Simulation summary

Zn2CrWN4 (P3m1), periodic 2/2 multilayer; HSE06; calculated bandgap energy 0.0 eV
ordered Cs0.5Rb1.5PtBi2 (Amm2); HSE06; calculated bandgap energy 0.8 eV
Al2TeSSe (Cc); TASK; calculated bandgap energy 3.8 eV
CaMgCu2 (P4/mmm); PBEsol+D3; calculated bandgap energy 0.0 eV